Calculated properties

Q: What does r2SCAN shifted to the HSE06 gap give for ScAlIrO₆ (P3̄1c)?
A: The static refractive index n(0) is 2.76, the ε_inf is 7.60, the real part of the complex refractive index at 589 nm is 3.63, the Δn(λ → ∞) is 0.199, the birefringence (λ = 589 nm) is 0.726 and the direct absorption edge (α = 1 μm⁻¹) is 1.79 eV.

Q: What does r2SCAN shifted to the HSE06 gap give for CaYb(CN₂)Br₂ (Cm)?
A: The static refractive index n(0) is 1.92, the ε_inf is 3.70, the real part of the complex refractive index at 589 nm is 1.99, the Δn(λ → ∞) is 0.235, the birefringence (λ = 589 nm) is 0.257 and the νd is 13.

Q: What does r2SCAN+rVV10 shifted to the HSE06 gap give for Cu₂BeSiTe₄ (I4̄2m)?
A: The static refractive index n(0) is 3.12, the ε_inf is 9.73, the real part of the complex refractive index at 589 nm is 3.25, the Δn(λ → ∞) is 0.098, the birefringence (λ = 589 nm) is 0.438 and the direct absorption edge (α = 1 μm⁻¹) is 1.15 eV.

Q: What does r2SCAN+rVV10 shifted to the HSE06 gap give for Cs₂CdCrS₄ (Fddd)?
A: The static refractive index n(0) is 2.11, the ε_inf is 4.45, the real part of the complex refractive index at 589 nm is 2.30, the Δn(λ → ∞) is 0.115, the birefringence (λ = 589 nm) is 0.093 and the direct absorption edge (α = 1 μm⁻¹) is 2.38 eV.

Q: What does r2SCAN shifted to the HSE06 gap give for LiAl₅S₈ (F4̄3m)?
A: The static refractive index n(0) is 2.33, the ε_inf is 5.45, the real part of the complex refractive index at 589 nm is 2.42, the νd is 23, the direct absorption edge (α = 1 μm⁻¹) is 3.86 eV and the calculated absorption threshold measured from the band-gap energy is 0.71 eV.

Q: What does r2SCAN shifted to the HSE06 gap give for KAg2Hg2F7 (Imm2)?
A: The static refractive index n(0) is 1.73, the ε_inf is 2.98, the real part of the complex refractive index at 589 nm is 1.81, the Δn(λ → ∞) is 0.038, the birefringence (λ = 589 nm) is 0.018 and the direct absorption edge (α = 1 μm⁻¹) is 2.53 eV.

Task: estimate the r2SCAN+rVV10 shifted to the HSE06 gap result for Tl₂LaNpSe₄ (P2/m).
Answer: static refractive index n(0) 2.70, ε_inf 7.27, real part of the complex refractive index at 589 nm 3.07, Δn(λ → ∞) 0.121, birefringence (λ = 589 nm) 0.559 and direct absorption edge (α = 1 μm⁻¹) 2.01 eV

Task: estimate the r2SCAN+rVV10 shifted to the HSE06 gap result for ZnTiF₆·6H₂O (R3̄).
Answer: static refractive index n(0) 1.46, ε_inf 2.12, real part of the complex refractive index at 589 nm 1.47, Δn(λ → ∞) 0.013, birefringence (λ = 589 nm) 0.013 and νd 62